Computed values

crystal; case; method; remark; result
amorphous mixed oxide of indium, gallium and zinc in the atomic proportions 3:1:2; "In atom (bonded to 6 O; 3.84 Å from the defect) at an O vacancy (charge +2; the missing O was bonded to 1 In, 1 Ga and 2 Zn; nearest metals Ga at 1.9 Å, In at 2.4 Å, Zn at 2.4 Å, Zn at 2.9 Å and Zn at 3.0 Å)"; LAK on r²SCAN geometries; "such values missed their lab check, which had only other elements; a learned potential made the glass; includes a lasting rearrangement of the glass"; ¹¹⁵In NMR quadrupolar coupling parameter C_Q -354 MHz
amorphous mixed oxide of indium, gallium and zinc in the atomic proportions 4:1:1; In atom (bonded to 5 O at 2.06 to 2.29 Å), quenched sample no. 2, free of defects; r2SCAN meta-GGA; "such values missed their lab check, which had only other elements; a learned potential made the glass; the sign means little, as η is near 1"; "¹¹⁵In NMR quadrupolar coupling parameter C_Q -130 MHz; quadrupolar asymmetry parameter ηQ 0.93"
amorphous mixed oxide of indium, gallium and zinc in the atomic proportions 1:1:4; "In atom (bonded to 6 O; to 5 O without the defect; 1.85 Å from the defect) at an O vacancy (charge +2; the missing O was bonded to 2 In, 1 Ga and 1 Zn; nearest metals In at 1.9 Å, Zn at 2.0 Å, Ga at 2.4 Å, In at 2.6 Å and Zn at 3.2 Å)"; r2SCAN meta-GGA; "such values missed their lab check, which had only other elements; a learned potential made the glass"; "¹¹⁵In NMR quadrupolar coupling parameter C_Q 209 MHz; quadrupolar asymmetry parameter ηQ 0.58"
In-Zn-O in the amorphous phase (In:Zn at. ratio 2:1); "In atom (bonded to 5 O; to 4 O without the defect; 2.59 Å from the defect) at interstitial H (charge +1; as a hydroxyl; nearest metals In at 2.6 Å, Zn at 2.6 Å, In at 2.7 Å, In at 3.1 Å and In at 3.2 Å)"; HSE06 on r²SCAN geometries; "such values missed their lab check, which had only other elements; a learned potential made the glass; includes a lasting rearrangement of the glass"; ¹¹⁵In NMR quadrupolar coupling parameter C_Q -121 MHz
a-InGaZnO4 at a low density of 5.24 g/cm³; In atom (bonded to 5 O at 2.05 to 2.38 Å), quenched sample no. 8, free of defects; HSE06 on r²SCAN geometries; "such values missed their lab check, which had only other elements; a learned potential made the glass"; ¹¹⁵In NMR quadrupolar coupling parameter C_Q 151 MHz
amorphous In-Zn oxide (In:Zn = 1:1); "In atom (bonded to 6 O; 2.69 Å from the defect) at interstitial H (charge -1; as a hydroxyl; nearest metals Zn at 2.0 Å, In at 2.4 Å, In at 2.7 Å, In at 2.7 Å and In at 3.0 Å)"; LAK on r²SCAN geometries; "such values missed their lab check, which had only other elements; a learned potential made the glass; metals trap two of the electrons, and in HSE06 such forms are almost never as stable as charge +1"; ¹¹⁵In NMR quadrupolar coupling parameter C_Q -189 MHz
amorphous In2O3; In atom (bonded to 5 O at 2.08 to 2.23 Å) (the higher in coupling of 2 such), quenched sample no. 2, free of defects; r2SCAN meta-GGA; "such values missed their lab check, which had only other elements; a learned potential made the glass"; "¹¹⁵In NMR quadrupolar coupling parameter C_Q -138 MHz; quadrupolar asymmetry parameter ηQ 0.62"
amorphous mixed oxide of indium, gallium and zinc in the atomic proportions 5:1:3; "In atom (bonded to 5 O and 1 H; to 6 O without the defect; 2.22 Å from the defect) at an O vacancy holding one H (charge +1; as H on metal; the missing O was bonded to 3 In and 1 Ga; nearest metals Ga at 1.8 Å, In at 2.2 Å, In at 2.3 Å, In at 2.3 Å and In at 3.4 Å)"; HSE06 on r²SCAN geometries; "such values missed their lab check, which had only other elements; a learned potential made the glass"; ¹¹⁵In NMR quadrupolar coupling parameter C_Q 276 MHz
In-Zn-O in the amorphous phase (In:Zn at. ratio 5:1); "In atom (with a share of the trapped electrons; neighbours O at 2.10, 2.13, 2.17 and 2.28 Å; nearest metal In at 2.83 Å; 4.34 Å from the defect) at interstitial H (charge -1; as a hydroxyl; nearest metals In at 2.4 Å, In at 2.7 Å, In at 2.7 Å, In at 2.7 Å and In at 2.8 Å)"; r2SCAN meta-GGA; "such values missed their lab check, which had only other elements; a learned potential made the glass; it may ionize in a larger cell; metals trap two of the electrons, and in HSE06 such forms are almost never as stable as charge +1"; "¹¹⁵In NMR quadrupolar coupling parameter C_Q 268 MHz; quadrupolar asymmetry parameter ηQ 0.57"
amorphous mixed oxide of indium, gallium and zinc in the atomic proportions 1:2:1; "In atom (bonded to 5 O and 1 H; to 5 O without the defect; 1.90 Å from the defect) at an O vacancy holding one H (charge +1; as H on metal; the missing O was bonded to 1 In and 2 Ga; nearest metals Ga at 1.9 Å, In at 2.0 Å, Ga at 2.9 Å, In at 3.1 Å and Zn at 3.3 Å)"; HSE06 on r²SCAN geometries; "such values missed their lab check, which had only other elements; a learned potential made the glass; includes a lasting rearrangement of the glass"; ¹¹⁵In NMR quadrupolar coupling parameter C_Q 312 MHz
amorphous mixed oxide of indium, gallium and zinc in the atomic proportions 10:1:1; "In atom (bonded to 6 O; 3.15 Å from the defect) at an O vacancy holding two H (charge 0; as two H on metals; the missing O was bonded to 2 In, 1 Ga and 1 Zn; nearest metals Ga at 2.2 Å, Zn at 2.2 Å, In at 2.2 Å, In at 2.3 Å and In at 3.6 Å)"; HSE06 on r²SCAN geometries; "such values missed their lab check, which had only other elements; a learned potential made the glass"; ¹¹⁵In NMR quadrupolar coupling parameter C_Q -144 MHz
amorphous mixed oxide of indium, gallium and zinc in the atomic proportions 4:2:3; "In atom (bonded to 6 O; 3.75 Å from the defect) at interstitial H (charge -1; as H on metal; nearest metals Zn at 1.6 Å, In at 1.9 Å, In at 2.4 Å, In at 3.1 Å and In at 3.2 Å)"; LAK on r²SCAN geometries; "such values missed their lab check, which had only other elements; a learned potential made the glass; usually not the lowest form at this charge; includes a lasting rearrangement of the glass"; ¹¹⁵In NMR quadrupolar coupling parameter C_Q -187 MHz